We ran DFT-r2SCAN on ordered Mg0.4Cd0.6S (R3m) (under an applied pressure of 1 GPa) and found that its lowest optical phonon frequency at Γ (imaginary shown as negative) is 30.64 cm-1, its mean high-frequency relative permittivity is 4.707, its long-wavelength refractive index n_∞ averaged over polarisation directions is 2.170 and its birefringence n_∥ − n_⊥ relative to the optic axis is -0.012.
When SrLaNi2N2 (P-4m2) is calculated with DFT-r2SCAN, the lowest optical phonon frequency at Γ (imaginary shown as negative) is 101.8 cm-1.
When Hf2CdN (Cmcm) is calculated with DFT-PBEsol, the lowest optical phonon frequency at Γ (imaginary shown as negative) is 60.34 cm-1.
We ran DFT-PBEsol on Ba3Sr2SnS6 (C2) and found that its lowest optical phonon frequency at Γ (imaginary shown as negative) is 51.84 cm-1, its mean high-frequency relative permittivity is 5.849 and its long-wavelength refractive index n_∞ averaged over polarisation directions is 2.418.
We ran DFT-HSE06 on trigonal barium disilicide (P-3m1) (under uniaxial strain of +2.4% in the [0001] direction, other dimensions fixed) and found that its lowest optical phonon frequency at Γ (imaginary shown as negative) is 131.5 cm-1.
We ran MACE-MPA-0 (machine-learned potential) on A15 tungsten ((110) plane strained biaxially by -1.2%) and found that its lowest optical phonon frequency at Γ (imaginary shown as negative) is 77.60 cm-1.
When anti-CdI2-type dititanium oxide (sheared by +3% between the [11-20] and [1-100] axes) is calculated with DFT-HSE06, the lowest optical phonon frequency at Γ (imaginary shown as negative) is 175.4 cm-1.
We ran DFT-r2SCAN on TiFeNiAl (F-43m) ((001) plane strained biaxially by +3%) and found that its lowest optical phonon frequency at Γ (imaginary shown as negative) is 197.2 cm-1.